First-principles data

compound & symmetry & theory & color coordinate L* & colour parameter a* & colour coordinate b* & CIELAB chroma C* \\
\hline
CaNpP2 & R-3m & r2SCAN & 66 & 1 & -4 & 4 \\